Relaxed structures from a DFT study of P on Ta's site at the ⟨100⟩ edge dislocation in Ta (Im-3m)

They can include metastable forms and reference structures, such as a clean host or a free molecule. Learned potentials proposed many of the starting structures, and made any amorphous part.

The defect in the dipole's cell (PTa407), relaxed in PBEsol with the first 198 atoms held:
408
Lattice="28.0768 0 0 0.112 27.8346 2.3206 0 0 9.2825" pbc="T T T"
Ta 1.74 1.215 2.318
Ta 12.309 1.242 2.318
Ta 5.327 1.472 2.318
Ta 8.729 1.502 2.318
Ta 17.715 3.101 2.318
Ta 21.093 3.052 2.319
Ta 24.468 3.122 2.318
Ta 14.313 3.249 2.318
Ta 27.883 3.274 2.318
Ta 3.347 3.497 2.319
Ta 10.697 3.538 2.317
Ta 7.019 3.828 2.317
Ta 16.106 5.436 2.319
Ta 19.435 5.353 2.319
Ta 22.764 5.365 2.319
Ta 26.097 5.458 2.318
Ta 1.37 5.593 2.318
Ta 12.763 5.572 2.317
Ta 4.778 5.749 2.321
Ta 9.258 5.774 2.313
Ta 17.836 7.697 2.318
Ta 21.106 7.659 2.319
Ta 24.381 7.711 2.319
Ta 14.589 7.81 2.318
Ta 27.636 7.831 2.318
Ta 2.739 8.019 2.319
Ta 11.427 8.005 2.315
Ta 5.71 8.284 2.317
Ta 8.484 8.375 2.315
Ta 0.963 10.323 2.319
Ta 13.211 10.316 2.317
Ta 4.005 10.595 2.318
Ta 10.188 10.617 2.316
Ta 7.082 10.804 2.316
Ta 5.515 13.109 2.318
Ta 8.672 13.114 2.316
Ta 3.933 15.4 2.317
Ta 10.266 15.406 2.318
Ta 7.101 15.495 2.317
Ta 5.497 17.825 2.317
Ta 8.721 17.83 2.318
Ta 7.118 20.176 2.318
Ta 5.461 22.47 2.318
Ta 8.789 22.482 2.318
Ta 3.756 24.713 2.319
Ta 10.51 24.734 2.319
Ta 7.131 24.783 2.318
Ta 1.984 26.882 2.318
Ta 12.273 26.921 2.318
Ta 5.442 27.041 2.318
Ta 8.841 27.06 2.318
Ta 14.161 1.058 4.639
Ta 28.016 1.079 4.639
Ta 3.553 1.359 4.638
Ta 10.469 1.425 4.638
Ta 7.043 1.525 4.638
Ta 19.401 3.06 4.639
Ta 22.783 3.075 4.639
Ta 16.023 3.164 4.639
Ta 26.164 3.188 4.639
Ta 1.551 3.376 4.639
Ta 12.562 3.352 4.638
Ta 5.207 3.688 4.639
Ta 8.789 3.801 4.638
Ta 21.1 5.344 4.639
Ta 17.769 5.387 4.64
Ta 24.431 5.407 4.639
Ta 14.436 5.5 4.639
Ta 27.765 5.52 4.638
Ta 11.097 5.629 4.637
Ta 3.053 5.663 4.64
Ta 6.778 5.936 4.645
Ta 16.206 7.748 4.639
Ta 19.47 7.666 4.639
Ta 22.744 7.674 4.64
Ta 26.014 7.767 4.639
Ta 1.161 7.909 4.639
Ta 12.992 7.902 4.637
Ta 4.266 8.111 4.638
Ta 9.918 8.076 4.635
Ta 7.119 8.6 4.637
Ta 2.487 10.444 4.639
Ta 11.692 10.442 4.636
Ta 5.509 10.768 4.638
Ta 8.679 10.779 4.637
Ta 3.943 13.016 4.638
Ta 10.246 13.026 4.637
Ta 7.096 13.143 4.637
Ta 5.514 15.464 4.637
Ta 8.687 15.472 4.638
Ta 7.109 17.841 4.638
Ta 5.48 20.161 4.638
Ta 8.754 20.169 4.639
Ta 7.124 22.491 4.639
Ta 5.441 24.76 4.639
Ta 8.823 24.775 4.639
Ta 3.726 26.98 4.638
Ta 10.546 27.007 4.639
Ta 7.143 27.07 4.639
Ta 1.74 1.215 6.959
Ta 12.309 1.242 6.959
Ta 5.327 1.472 6.959
Ta 8.729 1.501 6.959
Ta 17.715 3.101 6.96
Ta 21.093 3.052 6.96
Ta 24.468 3.122 6.959
Ta 14.313 3.249 6.96
Ta 27.883 3.274 6.959
Ta 3.347 3.497 6.96
Ta 10.697 3.538 6.958
Ta 7.019 3.828 6.959
Ta 16.106 5.436 6.96
Ta 19.435 5.353 6.96
Ta 22.764 5.365 6.96
Ta 26.097 5.458 6.959
Ta 1.37 5.593 6.959
Ta 12.763 5.572 6.958
Ta 4.778 5.749 6.962
Ta 9.258 5.774 6.954
Ta 17.836 7.697 6.96
Ta 21.106 7.659 6.961
Ta 24.381 7.711 6.96
Ta 14.589 7.81 6.959
Ta 27.636 7.831 6.959
Ta 2.739 8.019 6.96
Ta 11.427 8.005 6.956
Ta 5.71 8.284 6.958
Ta 8.484 8.375 6.956
Ta 0.963 10.323 6.96
Ta 13.211 10.316 6.958
Ta 4.005 10.595 6.959
Ta 10.188 10.617 6.957
Ta 7.082 10.804 6.958
Ta 5.515 13.109 6.959
Ta 8.672 13.114 6.957
Ta 3.933 15.4 6.958
Ta 10.266 15.406 6.959
Ta 7.101 15.495 6.958
Ta 5.497 17.825 6.958
Ta 8.721 17.83 6.959
Ta 7.118 20.176 6.959
Ta 5.461 22.47 6.96
Ta 8.789 22.482 6.959
Ta 3.756 24.713 6.96
Ta 10.51 24.734 6.96
Ta 7.131 24.783 6.959
Ta 1.984 26.882 6.959
Ta 12.273 26.921 6.959
Ta 5.442 27.041 6.959
Ta 8.841 27.06 6.96
Ta 14.162 1.058 9.28
Ta 28.016 1.079 9.28
Ta 3.553 1.359 9.279
Ta 10.469 1.425 9.279
Ta 7.043 1.525 9.279
Ta 19.401 3.06 9.28
Ta 22.783 3.075 9.28
Ta 16.023 3.164 9.28
Ta 26.164 3.188 9.28
Ta 1.551 3.376 9.28
Ta 12.562 3.352 9.279
Ta 5.206 3.688 9.28
Ta 8.789 3.801 9.279
Ta 21.1 5.343 9.28
Ta 17.769 5.387 9.281
Ta 24.431 5.407 9.279
Ta 14.436 5.5 9.28
Ta 27.765 5.52 9.279
Ta 11.097 5.629 9.277
Ta 3.053 5.663 9.281
Ta 6.778 5.936 9.285
Ta 16.206 7.748 9.28
Ta 19.47 7.666 9.28
Ta 22.744 7.674 9.281
Ta 26.014 7.767 9.28
Ta 1.161 7.909 9.28
Ta 12.992 7.902 9.277
Ta 4.266 8.111 9.279
Ta 9.918 8.076 9.276
Ta 7.119 8.6 9.277
Ta 2.487 10.444 9.28
Ta 11.692 10.442 9.277
Ta 5.509 10.768 9.279
Ta 8.679 10.779 9.277
Ta 3.943 13.016 9.279
Ta 10.246 13.026 9.278
Ta 7.096 13.143 9.278
Ta 5.514 15.464 9.278
Ta 8.687 15.472 9.279
Ta 7.109 17.841 9.278
Ta 5.48 20.161 9.279
Ta 8.754 20.169 9.28
Ta 7.125 22.491 9.279
Ta 5.441 24.76 9.28
Ta 8.823 24.775 9.28
Ta 3.726 26.98 9.279
Ta 10.546 27.007 9.279
Ta 7.143 27.07 9.279
Ta 19.797 19.476 2.231
Ta 19.383 0.781 2.319
Ta 22.787 0.795 2.319
Ta 15.947 0.916 2.319
Ta 26.237 0.948 2.319
Ta 19.504 10.006 2.318
Ta 22.727 10.011 2.319
Ta 16.315 10.118 2.317
Ta 25.923 10.128 2.32
Ta 21.124 12.344 2.321
Ta 17.961 12.431 2.321
Ta 24.29 12.437 2.322
Ta 14.853 12.64 2.32
Ta 27.403 12.645 2.32
Ta 2.403 12.886 2.318
Ta 11.788 12.893 2.318
Ta 19.552 14.731 2.313
Ta 22.709 14.737 2.314
Ta 16.449 14.946 2.316
Ta 25.813 14.954 2.317
Ta 0.812 15.202 2.32
Ta 13.381 15.205 2.319
Ta 21.141 17.034 2.327
Ta 18.065 17.225 2.311
Ta 24.195 17.246 2.311
Ta 15.039 17.526 2.315
Ta 27.235 17.522 2.315
Ta 2.293 17.711 2.317
Ta 11.917 17.721 2.319
Ta 22.452 19.553 2.254
Ta 16.847 19.827 2.306
Ta 25.434 19.821 2.306
Ta 0.57 20.006 2.317
Ta 13.656 20.024 2.317
Ta 3.839 20.123 2.319
Ta 10.394 20.137 2.319
Ta 23.382 22.067 2.292
Ta 26.832 22.231 2.315
Ta 15.489 22.251 2.309
Ta 2.12 22.374 2.319
Ta 12.129 22.395 2.316
Ta 21.195 24.017 2.302
Ta 17.542 24.287 2.312
Ta 24.848 24.317 2.299
Ta 0.33 24.556 2.32
Ta 13.926 24.58 2.315
Ta 19.493 26.337 2.319
Ta 22.895 26.356 2.312
Ta 15.918 26.587 2.318
Ta 26.473 26.609 2.315
Ta 19.014 22.041 2.379
Ta 17.675 0.831 4.641
Ta 21.085 0.766 4.643
Ta 24.499 0.853 4.644
Ta 17.903 10.049 4.639
Ta 21.115 9.994 4.641
Ta 24.33 10.059 4.641
Ta 14.751 10.211 4.638
Ta 27.494 10.22 4.64
Ta 19.537 12.364 4.64
Ta 22.711 12.37 4.641
Ta 16.399 12.525 4.639
Ta 25.854 12.532 4.64
Ta 0.864 12.768 4.639
Ta 13.319 12.765 4.638
Ta 21.13 14.702 4.64
Ta 17.994 14.82 4.64
Ta 24.268 14.829 4.64
Ta 14.922 15.083 4.639
Ta 27.345 15.083 4.64
Ta 2.362 15.314 4.638
Ta 11.835 15.32 4.639
Ta 19.562 17.085 4.64
Ta 22.701 17.096 4.64
Ta 16.557 17.396 4.641
Ta 25.71 17.398 4.639
Ta 0.709 17.625 4.639
Ta 13.494 17.631 4.639
Ta 3.886 17.782 4.637
Ta 10.329 17.792 4.639
Ta 21.088 19.306 4.641
Ta 18.321 19.742 4.642
Ta 23.931 19.73 4.639
Ta 15.255 19.931 4.642
Ta 27.032 19.928 4.638
Ta 2.193 20.068 4.639
Ta 12.034 20.085 4.639
Ta 21.459 21.945 4.636
Ta 17.14 22.197 4.641
Ta 25.137 22.169 4.639
Ta 0.44 22.31 4.639
Ta 13.803 22.328 4.639
Ta 3.786 22.425 4.639
Ta 10.462 22.446 4.638
Ta 19.438 24.068 4.64
Ta 23.023 24.156 4.64
Ta 26.643 24.447 4.639
Ta 15.678 24.474 4.639
Ta 2.052 24.643 4.639
Ta 12.208 24.665 4.638
Ta 21.187 26.326 4.64
Ta 17.746 26.419 4.64
Ta 24.669 26.471 4.64
Ta 0.198 26.748 4.639
Ta 14.067 26.769 4.638
Ta 19.016 22.041 6.907
Ta 19.382 0.778 6.96
Ta 22.788 0.792 6.96
Ta 15.945 0.915 6.96
Ta 26.236 0.947 6.96
Ta 19.503 10.006 6.961
Ta 22.727 10.011 6.962
Ta 16.315 10.118 6.959
Ta 25.922 10.128 6.961
Ta 21.124 12.344 6.96
Ta 17.961 12.431 6.959
Ta 24.289 12.437 6.959
Ta 14.853 12.641 6.957
Ta 27.403 12.645 6.958
Ta 2.403 12.885 6.958
Ta 11.787 12.894 6.957
Ta 19.553 14.731 6.968
Ta 22.71 14.737 6.966
Ta 16.449 14.946 6.964
Ta 25.813 14.955 6.963
Ta 0.813 15.202 6.959
Ta 13.382 15.205 6.958
Ta 21.142 17.033 6.954
Ta 18.065 17.225 6.97
Ta 24.194 17.247 6.968
Ta 15.039 17.525 6.965
Ta 27.235 17.523 6.964
Ta 2.293 17.711 6.958
Ta 11.918 17.721 6.961
Ta 22.451 19.551 7.025
Ta 16.848 19.826 6.978
Ta 25.435 19.821 6.971
Ta 0.57 20.006 6.961
Ta 13.656 20.024 6.964
Ta 3.839 20.123 6.958
Ta 10.394 20.138 6.959
Ta 23.38 22.066 6.983
Ta 26.832 22.232 6.963
Ta 15.489 22.251 6.971
Ta 2.119 22.375 6.96
Ta 12.129 22.395 6.96
Ta 21.195 24.017 6.977
Ta 17.542 24.287 6.968
Ta 24.847 24.317 6.979
Ta 0.33 24.556 6.959
Ta 13.926 24.58 6.962
Ta 19.493 26.337 6.96
Ta 22.895 26.355 6.968
Ta 15.918 26.587 6.961
Ta 26.473 26.609 6.964
Ta 19.796 19.477 7.055
Ta 17.675 0.83 9.279
Ta 21.085 0.766 9.277
Ta 24.499 0.853 9.277
Ta 17.901 10.046 9.28
Ta 21.115 9.996 9.282
Ta 24.332 10.056 9.282
Ta 14.749 10.209 9.28
Ta 27.496 10.218 9.281
Ta 19.538 12.366 9.281
Ta 22.711 12.371 9.282
Ta 16.396 12.522 9.28
Ta 25.858 12.529 9.281
Ta 0.868 12.765 9.28
Ta 13.314 12.761 9.279
Ta 21.132 14.693 9.282
Ta 17.981 14.803 9.282
Ta 24.283 14.81 9.281
Ta 14.914 15.081 9.281
Ta 27.352 15.085 9.28
Ta 2.362 15.314 9.28
Ta 11.834 15.32 9.279
Ta 19.593 17.095 9.281
Ta 22.683 17.1 9.282
Ta 16.561 17.385 9.282
Ta 25.706 17.394 9.281
Ta 0.716 17.627 9.28
Ta 13.488 17.634 9.281
Ta 3.889 17.78 9.278
Ta 10.326 17.791 9.28
P 21.147 19.15 9.283
Ta 18.405 19.702 9.284
Ta 23.867 19.701 9.28
Ta 15.262 19.936 9.282
Ta 27.041 19.924 9.28
Ta 2.205 20.07 9.28
Ta 12.028 20.089 9.28
Ta 21.165 21.706 9.278
Ta 25.155 22.144 9.279
Ta 17.201 22.162 9.282
Ta 0.448 22.309 9.281
Ta 13.808 22.33 9.28
Ta 3.79 22.427 9.28
Ta 10.46 22.448 9.279
Ta 19.433 24.031 9.281
Ta 22.929 24.061 9.28
Ta 26.67 24.45 9.281
Ta 15.696 24.458 9.281
Ta 2.057 24.645 9.281
Ta 12.208 24.668 9.28
Ta 21.185 26.296 9.281
Ta 17.749 26.415 9.281
Ta 24.651 26.443 9.281
Ta 0.206 26.752 9.28
Ta 14.069 26.767 9.28

The defect in the dipole's cell (PTa407), relaxed in PBEsol with the first 198 atoms held:
408
Lattice="28.0768 0 0 0.112 27.8346 2.3206 0 0 9.2825" pbc="T T T"
Ta 26.24 0.953 2.319
Ta 1.74 1.215 2.318
Ta 12.309 1.242 2.318
Ta 5.327 1.472 2.318
Ta 8.729 1.502 2.318
Ta 17.715 3.101 2.318
Ta 21.093 3.052 2.319
Ta 24.468 3.122 2.318
Ta 14.313 3.249 2.318
Ta 27.883 3.274 2.318
Ta 3.347 3.497 2.319
Ta 10.697 3.538 2.317
Ta 7.019 3.828 2.317
Ta 16.106 5.436 2.319
Ta 19.435 5.353 2.319
Ta 22.764 5.365 2.319
Ta 26.097 5.458 2.318
Ta 1.37 5.593 2.318
Ta 12.763 5.572 2.317
Ta 4.778 5.749 2.321
Ta 9.258 5.774 2.313
Ta 17.836 7.697 2.318
Ta 21.106 7.659 2.319
Ta 24.381 7.711 2.319
Ta 14.589 7.81 2.318
Ta 27.636 7.831 2.318
Ta 2.739 8.019 2.319
Ta 11.427 8.005 2.315
Ta 5.71 8.284 2.317
Ta 8.484 8.375 2.315
Ta 0.963 10.323 2.319
Ta 4.005 10.595 2.318
Ta 10.188 10.617 2.316
Ta 7.082 10.804 2.316
Ta 2.404 12.882 2.318
Ta 5.515 13.109 2.318
Ta 8.672 13.114 2.316
Ta 3.933 15.4 2.317
Ta 7.101 15.495 2.317
Ta 5.497 17.825 2.317
Ta 3.844 20.124 2.318
Ta 7.118 20.176 2.318
Ta 5.461 22.47 2.318
Ta 3.756 24.713 2.319
Ta 7.131 24.783 2.318
Ta 1.984 26.882 2.318
Ta 5.442 27.041 2.318
Ta 8.841 27.06 2.318
Ta 28.016 1.079 4.639
Ta 3.553 1.359 4.638
Ta 10.469 1.425 4.638
Ta 7.043 1.525 4.638
Ta 19.401 3.06 4.639
Ta 22.783 3.075 4.639
Ta 16.023 3.164 4.639
Ta 26.164 3.188 4.639
Ta 1.551 3.376 4.639
Ta 12.562 3.352 4.638
Ta 5.207 3.688 4.639
Ta 8.789 3.801 4.638
Ta 21.1 5.344 4.639
Ta 17.769 5.387 4.64
Ta 24.431 5.407 4.639
Ta 14.436 5.5 4.639
Ta 27.765 5.52 4.638
Ta 11.097 5.629 4.637
Ta 3.053 5.663 4.64
Ta 6.778 5.936 4.645
Ta 16.206 7.748 4.639
Ta 19.47 7.666 4.639
Ta 22.744 7.674 4.64
Ta 26.014 7.767 4.639
Ta 1.161 7.909 4.639
Ta 12.992 7.902 4.637
Ta 4.266 8.111 4.638
Ta 9.918 8.076 4.635
Ta 7.119 8.6 4.637
Ta 27.495 10.216 4.64
Ta 2.487 10.444 4.639
Ta 11.692 10.442 4.636
Ta 5.509 10.768 4.638
Ta 8.679 10.779 4.637
Ta 3.943 13.016 4.638
Ta 7.096 13.143 4.637
Ta 2.367 15.309 4.639
Ta 5.514 15.464 4.637
Ta 8.687 15.472 4.638
Ta 3.894 17.779 4.637
Ta 7.109 17.841 4.638
Ta 5.48 20.161 4.638
Ta 3.793 22.427 4.64
Ta 7.124 22.491 4.639
Ta 2.06 24.647 4.64
Ta 5.441 24.76 4.639
Ta 8.823 24.775 4.639
Ta 0.208 26.756 4.639
Ta 3.726 26.98 4.638
Ta 10.546 27.007 4.639
Ta 7.143 27.07 4.639
Ta 26.24 0.953 6.96
Ta 1.74 1.215 6.959
Ta 12.309 1.242 6.959
Ta 5.327 1.472 6.959
Ta 8.729 1.501 6.959
Ta 17.715 3.101 6.96
Ta 21.093 3.052 6.96
Ta 24.468 3.122 6.959
Ta 14.313 3.249 6.96
Ta 27.883 3.274 6.959
Ta 3.347 3.497 6.96
Ta 10.697 3.538 6.958
Ta 7.019 3.828 6.959
Ta 16.106 5.436 6.96
Ta 19.435 5.353 6.96
Ta 22.764 5.365 6.96
Ta 26.097 5.458 6.959
Ta 1.37 5.593 6.959
Ta 12.763 5.572 6.958
Ta 4.778 5.749 6.962
Ta 9.258 5.774 6.954
Ta 17.836 7.697 6.96
Ta 21.106 7.659 6.961
Ta 24.381 7.711 6.96
Ta 14.589 7.81 6.959
Ta 27.636 7.831 6.959
Ta 2.739 8.019 6.96
Ta 11.427 8.005 6.956
Ta 5.71 8.284 6.958
Ta 8.484 8.375 6.956
Ta 0.963 10.323 6.96
Ta 4.005 10.595 6.959
Ta 10.188 10.617 6.957
Ta 7.082 10.804 6.958
Ta 2.404 12.882 6.959
Ta 5.515 13.109 6.959
Ta 8.672 13.114 6.957
Ta 3.933 15.4 6.958
Ta 7.101 15.495 6.958
Ta 5.497 17.825 6.958
Ta 3.844 20.124 6.959
Ta 7.118 20.176 6.959
Ta 5.461 22.47 6.96
Ta 3.756 24.713 6.96
Ta 7.131 24.783 6.959
Ta 1.984 26.882 6.959
Ta 5.442 27.041 6.959
Ta 8.841 27.06 6.96
Ta 28.016 1.079 9.28
Ta 3.553 1.359 9.279
Ta 10.469 1.425 9.279
Ta 7.043 1.525 9.279
Ta 19.401 3.06 9.28
Ta 22.783 3.075 9.28
Ta 16.023 3.164 9.28
Ta 26.164 3.188 9.28
Ta 1.551 3.376 9.28
Ta 12.562 3.352 9.279
Ta 5.206 3.688 9.28
Ta 8.789 3.801 9.279
Ta 21.1 5.343 9.28
Ta 17.769 5.387 9.281
Ta 24.431 5.407 9.279
Ta 14.436 5.5 9.28
Ta 27.765 5.52 9.279
Ta 11.097 5.629 9.277
Ta 3.053 5.663 9.281
Ta 6.778 5.936 9.285
Ta 16.206 7.748 9.28
Ta 19.47 7.666 9.28
Ta 22.744 7.674 9.281
Ta 26.014 7.767 9.28
Ta 1.161 7.909 9.28
Ta 12.992 7.902 9.277
Ta 4.266 8.111 9.279
Ta 9.918 8.076 9.276
Ta 7.119 8.6 9.277
Ta 27.495 10.216 9.28
Ta 2.487 10.444 9.28
Ta 11.692 10.442 9.277
Ta 5.509 10.768 9.279
Ta 8.679 10.779 9.277
Ta 3.943 13.016 9.279
Ta 7.096 13.143 9.278
Ta 2.367 15.309 9.279
Ta 5.514 15.464 9.278
Ta 8.687 15.472 9.279
Ta 3.894 17.779 9.278
Ta 7.109 17.841 9.278
Ta 5.48 20.161 9.279
Ta 3.793 22.427 9.28
Ta 7.125 22.491 9.279
Ta 2.06 24.647 9.28
Ta 5.441 24.76 9.28
Ta 8.823 24.775 9.28
Ta 0.208 26.756 9.28
Ta 3.726 26.98 9.279
Ta 10.546 27.007 9.279
Ta 7.143 27.07 9.279
Ta 19.378 0.774 2.315
Ta 22.783 0.799 2.317
Ta 15.951 0.907 2.313
Ta 19.508 10.005 2.319
Ta 22.731 10.014 2.319
Ta 16.316 10.109 2.317
Ta 25.923 10.132 2.319
Ta 13.208 10.312 2.317
Ta 21.128 12.346 2.32
Ta 17.96 12.413 2.319
Ta 24.292 12.449 2.32
Ta 14.843 12.623 2.318
Ta 27.401 12.653 2.319
Ta 11.781 12.892 2.317
Ta 19.547 14.704 2.319
Ta 22.71 14.739 2.319
Ta 16.414 14.896 2.319
Ta 25.801 14.977 2.319
Ta 0.809 15.203 2.319
Ta 13.366 15.201 2.319
Ta 10.264 15.411 2.317
Ta 21.099 17.049 2.32
Ta 18.01 17.167 2.319
Ta 24.156 17.283 2.318
Ta 15.013 17.507 2.319
Ta 27.229 17.523 2.318
Ta 2.294 17.708 2.317
Ta 11.909 17.726 2.319
Ta 8.722 17.833 2.318
P 19.572 19.159 2.32
Ta 22.315 19.609 2.317
Ta 16.861 19.799 2.321
Ta 25.437 19.833 2.318
Ta 0.577 19.999 2.319
Ta 13.647 20.018 2.32
Ta 10.391 20.145 2.318
Ta 19.554 21.713 2.321
Ta 23.394 22.078 2.318
Ta 15.469 22.238 2.32
Ta 26.843 22.235 2.319
Ta 2.125 22.372 2.319
Ta 12.133 22.395 2.318
Ta 8.793 22.486 2.317
Ta 21.237 24.008 2.32
Ta 17.727 24.107 2.319
Ta 24.877 24.331 2.318
Ta 0.343 24.558 2.319
Ta 13.918 24.58 2.318
Ta 10.517 24.734 2.318
Ta 19.491 26.307 2.319
Ta 22.902 26.369 2.319
Ta 15.983 26.514 2.319
Ta 26.493 26.622 2.319
Ta 12.279 26.919 2.317
Ta 20.957 19.355 4.538
Ta 17.673 0.827 4.639
Ta 21.08 0.77 4.64
Ta 24.497 0.86 4.64
Ta 14.171 1.045 4.639
Ta 17.906 10.042 4.638
Ta 21.12 9.995 4.64
Ta 24.333 10.063 4.64
Ta 14.748 10.203 4.638
Ta 19.541 12.36 4.642
Ta 22.713 12.384 4.643
Ta 16.396 12.506 4.641
Ta 25.854 12.543 4.641
Ta 0.863 12.767 4.639
Ta 13.309 12.754 4.641
Ta 10.243 13.028 4.637
Ta 21.131 14.708 4.634
Ta 17.976 14.792 4.637
Ta 24.26 14.85 4.637
Ta 14.899 15.061 4.639
Ta 27.338 15.09 4.639
Ta 11.825 15.319 4.64
Ta 22.655 17.127 4.635
Ta 16.526 17.362 4.636
Ta 25.683 17.413 4.63
Ta 0.708 17.622 4.637
Ta 13.478 17.633 4.636
Ta 10.325 17.796 4.639
Ta 18.305 19.697 4.595
Ta 23.867 19.731 4.613
Ta 15.266 19.925 4.627
Ta 27.033 19.925 4.633
Ta 2.205 20.063 4.639
Ta 12.033 20.096 4.637
Ta 8.758 20.172 4.64
Ta 17.231 22.167 4.586
Ta 25.157 22.157 4.63
Ta 0.456 22.304 4.637
Ta 13.818 22.327 4.637
Ta 10.464 22.453 4.639
Ta 19.463 24.025 4.623
Ta 23.062 24.191 4.634
Ta 15.733 24.438 4.616
Ta 26.675 24.454 4.636
Ta 12.221 24.667 4.64
Ta 21.176 26.318 4.647
Ta 17.766 26.391 4.626
Ta 24.691 26.492 4.638
Ta 14.097 26.754 4.632
Ta 19.538 17.049 4.652
Ta 21.543 21.944 4.789
Ta 19.378 0.774 6.963
Ta 22.783 0.799 6.963
Ta 15.951 0.908 6.966
Ta 19.508 10.004 6.96
Ta 22.73 10.017 6.961
Ta 16.317 10.114 6.958
Ta 25.921 10.134 6.961
Ta 13.209 10.314 6.958
Ta 21.128 12.347 6.961
Ta 17.96 12.418 6.96
Ta 24.29 12.453 6.961
Ta 14.849 12.629 6.959
Ta 27.397 12.654 6.96
Ta 11.783 12.894 6.958
Ta 19.553 14.726 6.961
Ta 22.695 14.759 6.96
Ta 16.435 14.925 6.96
Ta 25.797 14.973 6.961
Ta 0.806 15.203 6.96
Ta 13.371 15.196 6.959
Ta 10.264 15.412 6.959
Ta 21.125 17.069 6.96
Ta 18.018 17.199 6.96
Ta 24.169 17.279 6.96
Ta 15.009 17.509 6.961
Ta 27.221 17.521 6.96
Ta 2.29 17.709 6.958
Ta 11.914 17.724 6.96
Ta 8.726 17.835 6.959
Ta 19.707 19.443 6.961
Ta 22.449 19.607 6.96
Ta 16.785 19.82 6.962
Ta 25.448 19.826 6.959
Ta 0.57 19.994 6.96
Ta 13.659 20.028 6.962
Ta 10.405 20.145 6.96
Ta 18.982 22.041 6.965
Ta 23.511 22.097 6.96
Ta 26.854 22.23 6.96
Ta 15.505 22.259 6.961
Ta 2.122 22.369 6.96
Ta 12.146 22.399 6.959
Ta 8.798 22.484 6.958
Ta 21.202 24.048 6.961
Ta 17.549 24.269 6.96
Ta 24.918 24.36 6.96
Ta 0.343 24.555 6.96
Ta 13.959 24.57 6.959
Ta 10.526 24.733 6.959
Ta 19.474 26.347 6.96
Ta 22.912 26.376 6.96
Ta 15.94 26.57 6.96
Ta 26.5 26.627 6.96
Ta 12.295 26.911 6.958
Ta 21.544 21.943 9.129
Ta 17.669 0.821 9.281
Ta 21.082 0.767 9.281
Ta 24.499 0.858 9.281
Ta 14.179 1.037 9.28
Ta 17.905 10.042 9.28
Ta 21.119 9.995 9.282
Ta 24.333 10.063 9.282
Ta 14.748 10.203 9.279
Ta 19.542 12.36 9.278
Ta 22.712 12.384 9.28
Ta 16.395 12.507 9.277
Ta 25.854 12.543 9.279
Ta 0.863 12.767 9.28
Ta 13.309 12.754 9.277
Ta 10.243 13.028 9.278
Ta 21.131 14.708 9.287
Ta 17.976 14.793 9.284
Ta 24.259 14.851 9.284
Ta 14.9 15.061 9.279
Ta 27.339 15.091 9.281
Ta 11.826 15.318 9.279
Ta 19.539 17.048 9.268
Ta 22.654 17.127 9.284
Ta 16.526 17.362 9.285
Ta 25.683 17.415 9.29
Ta 0.709 17.621 9.281
Ta 13.478 17.632 9.284
Ta 10.325 17.795 9.28
Ta 18.304 19.698 9.33
Ta 23.869 19.731 9.306
Ta 15.267 19.925 9.296
Ta 27.033 19.925 9.286
Ta 2.205 20.062 9.28
Ta 12.032 20.096 9.283
Ta 8.758 20.172 9.278
Ta 17.229 22.167 9.338
Ta 25.157 22.157 9.29
Ta 0.455 22.305 9.284
Ta 13.818 22.327 9.283
Ta 10.465 22.453 9.278
Ta 19.463 24.026 9.298
Ta 23.062 24.191 9.287
Ta 15.732 24.439 9.304
Ta 26.676 24.454 9.285
Ta 12.221 24.667 9.278
Ta 21.177 26.318 9.272
Ta 17.765 26.392 9.294
Ta 24.692 26.492 9.282
Ta 14.097 26.754 9.286
Ta 20.955 19.355 9.38
